First-principles data

compound	space group	case	theory	result
LuZrNO2	I212121	at 8 GPa	HSE06	theoretical minimum direct energy gap 4.053 eV
rhombohedral Na2CsP	R3m	-	PBE0	theoretical minimum direct energy gap 1.226 eV
β-zinc pyrovanadate	-	[010]–[100] shear strain: +1.8%	DD-RSH-CAM	theoretical minimum direct energy gap 5.527 eV
trigonal Li2SrBaP2	P-3m1	-	HSE06	theoretical minimum direct energy gap 1.854 eV
trigonal PbMg2Cl6	P-31m	(0001) plane strained biaxially by +3%	HSE06	theoretical minimum direct energy gap 5.143 eV; strain-induced change in total energy 8.236 meV atom⁻¹; mean in-plane stress (negative in compression) 1.750 GPa
Mg3Pb3Se5Te	P3m1	-	GGA-PBEsol	theoretical minimum direct energy gap 1.208 eV
orthorhombic InTaO4 (indium orthotantalate)	Cmcm	(001) plane strained biaxially by -0.8%	M06-SX	theoretical minimum direct energy gap 5.490 eV
tetragonal GeSc2Te4	I-4	-	revTPSS	theoretical minimum direct energy gap 1.078 eV